Crystal & Symmetry & Case & Functional & Remark & Result \\
\hline
Lu$_3$O & P6$_3$/mcm, hexagonal & - & r2SCAN meta-GGA & - & density of states within about 0.2 eV of the Fermi level 0.838 states/eV per atom; shear modulus (Hill average) 47.72 GPa; Young's modulus (Hill average) 118.5 GPa; elastic constant C11 133.9 GPa; elastic constant C12 57.12 GPa; elastic constant C13 37.84 GPa \\
B2 PdIn & - & (110) in-plane biaxial strain of +3.6% & DFT-LDA & - & density of states within about 0.2 eV of the Fermi level 0.377 states/eV per atom; energy relative to the unstrained cell 23.04 meV/atom; mean in-plane stress, positive in tension 5.420 GPa \\
Nb$_2$Al & I4/mmm, tetragonal & keeping the Nb$_2$In lattice & r2SCAN meta-GGA & - & density of states within about 0.2 eV of the Fermi level 0.927 states/eV per atom; mean Fermi velocity 3.200 10⁵ m/s; shear modulus (Hill average) 48.74 GPa; Young's modulus (Hill average) 124.9 GPa; elastic constant C11 150.4 GPa; elastic constant C12 106.7 GPa \\
VRe & Imma, orthorhombic & keeping the VCr lattice & r2SCAN meta-GGA & - & density of states within about 0.2 eV of the Fermi level 0.453 states/eV per atom; mean Fermi velocity 6.910 10⁵ m/s; shear modulus (Hill average) 214.0 GPa; Young's modulus (Hill average) 560.5 GPa; Poisson's ratio (Hill average) 0.310; longitudinal speed of sound in a polycrystal 6.929 km/s \\
La4Co2ZnCd2 & Pm & -1.5% biaxial strain in the (001) plane & DFT (PBEsol) & - & density of states within about 0.2 eV of the Fermi level 0.802 states/eV per atom; energy relative to the unstrained cell 2.526 meV/atom; mean in-plane stress, positive in tension -1.026 GPa \\
η-AuSn$_4$ & Ccce, orthorhombic & +3.6% axial strain along [100] at fixed cross-section & DFT-LDA & - & density of states within about 0.2 eV of the Fermi level 0.484 states/eV per atom \\
TiNb$_2$Mn$_3$ & P4/mmm, tetragonal & - & r2SCAN meta-GGA & - & density of states within about 0.2 eV of the Fermi level 0.529 states/eV per atom; spin polarisation near the Fermi level -47.28 %; largest spin moment on one atom 0.517 μB \\
Nb3Ru2Mo4 & P-3m1 & - & r2SCAN-L & doubtful & density of states within about 0.2 eV of the Fermi level 1.024 states/eV per atom \\